compound, symmetry, system, method, remark, result
Pd2NBr, "P4_2, No. 77", -, DFT (PBE), -, formation energy 0.38 eV per atom
LiCu3Al4O8, "C2, No. 5", -, DFT (PBEsol), -, mean electron effective mass 0.62 electron masses
Pb3Zr2TiO9, Pm, -1.6% biaxial strain in the (010) plane, DFT (r2SCAN), -, lattice constant a 4.175 Å; lattice constant b 4.122 Å; lattice constant c 12.03 Å; density 7.992 g/cm³; mean distance to the nearest neighbour 2.053 Å; shortest distance from Zr to its first shell of neighbours 1.987 Å
AuInSn2, P-3m1, -, PET-OMAD-S (machine-learned potential), -, elastic constant C44 12.15 GPa; Poisson's ratio (Hill average) 0.390; longitudinal speed of sound in a polycrystal 2.645 km/s; transverse speed of sound in a polycrystal 1.122 km/s; elastic Debye temperature 128.1 K
Cu2ZnGeTe4, I-42m, -, DFT (LDA), -, theoretical band gap 0.00 eV
GeBiSb3Te7, P3m1, "+3% biaxial strain in the (0001) plane, other dimensions held", HSE06@PBE, "doubtful: the step to a band edge, which was taken from another method's bands, may not hold here", theoretical band gap 0.37 eV
CrPt2CoO4, "C2/m, No. 12", -, DFT (PBEsol), doubtful, net magnetic moment 0.37 μB per atom
ThMoB4, Cmmm, -, LAK, -, density of states within about 0.4 eV of the Fermi level 0.323 states/eV per atom